a-SiOₓ (x = 1.5, Si44O66 model), reaction Si-O + HF → Si-F + H-O of one molecule with one Si-O bond, one bond picked for low TS energy, r = 1.65 Å, attacked Si coordination: 3 O + 1 Si, leaving O coordination: 2 Si, angle at leaving atom: 136° by transition-state theory on r2SCAN+rVV10 (remark: not checked against measurements; the glass is a bond-switching model; may be several orders of magnitude too high; the highest of 2 saddles; no tunnelling or back reaction) => log10 rate coefficient (s⁻¹, molecule already at the bond, 25 °C) -0.2, log10 per-bond rate (s⁻¹, equilibrated with 1 bar of gas, 25 °C) -0.5
gas-phase electron-impact dissociative ionization CrO2F2 + e⁻ → O⁺ + CrOF2 + 2e⁻ by ωB97M-V//ωB97X-D3(BJ) (remark: not checked against measurements; unsure, as CCSD(T) disagrees; the double hybrid and the other functionals disagree) => thermodynamic energy threshold E_thr at 0 K 17.22 eV
gas-phase electron-impact dissociative ionization SrCl2 + e⁻ → Cl⁺ + SrCl + 2e⁻ by ωB97M-V//ωB97X-D3(BJ) (remark: not checked against measurements) => thermodynamic energy threshold E_thr at 0 K 17.94 eV
gaseous NHBr⁻, triplet, in loosely held pieces, anion of: bromohydridonitrogen by r2SCAN-D4//ωB97X-D3(BJ) => singlet–triplet electronic energy gap (ES − ET) 0.24 eV
amorphous In-Ga-Zn oxide (In:Ga:Zn = 10:1:1), O atom (bonded to 3 In and 1 Zn; 3.43 Å from the defect) at an O vacancy (charge +2; the missing O was bonded to 2 In and 1 Ga; nearest metals In at 2.0 Å, In at 2.2 Å, Ga at 2.3 Å, In at 3.6 Å and Zn at 3.8 Å) by HSE06 on r2SCAN geometries (remark: such values missed their lab check; a learned potential made the glass; includes a lasting rearrangement of the glass) => C_Q (e²qQ/h) of ¹⁷O 4.72 MHz
aqueous ScF2(H2O)-OSc(OH)2(H2O) + HF + H3O⁺ reaction (Sc–O cleavage, Sc2O3 cluster model), 3 additional explicit water molecules, 1 M preassociated etchant, incoming ligand binds to the metal first by LC-ωPBE-D3(BJ)/SMD//B3LYP-D4 (remark: this method missed its lab check; the change with temperature is unreliable; the metal has fewer neighbors than in many solids, so may react far more easily than its film; the metal may hold too few waters; ωB97M-V's barriers on metals are below measured ones; forms with a further bridge, which can be much lower, were left out) => log10 of the per-bond transition state theory rate in s⁻¹ at 80 °C with 1 M preformed etchant complex 6.3
dissociation step *Co(CO)2 → *Co(CO) + *CO on the (100) facet of CoSi terminated by both Co and Si by r2SCAN+rVV10//rev-vdW-DF2 (remark: the same calculation in rev-vdW-DF2 missed its lab check; the energy of spin polarization is rev-vdW-DF2's; no saddle was found on the path; the slab's lower magnetic state isn't used) => barrier along the proposed path, relative to the adsorbed reactant 0.36 eV
amorphous InGaZnO4 of low density (5.24 g/cm³), O atom (neighbours Ga at 1.83 Å (which has 4 O), Zn at 2.02 Å (4 O), In at 2.08 Å (5 O); 2.63 Å from the defect) at interstitial H (charge -1; as H on metal; nearest metals Ga at 1.5 Å, Ga at 2.8 Å, Zn at 3.0 Å, Ga at 3.1 Å and Zn at 3.7 Å) by HSE06 ΔSCF on r2SCAN geometries (remark: not checked against measurements; a learned potential made the glass; usually not the lowest form at this charge; without the cell's charged background, about 0.2 eV higher per unit of positive charge) => oxygen 1s core-level binding energy minus its mean value in the film without defects -0.40 eV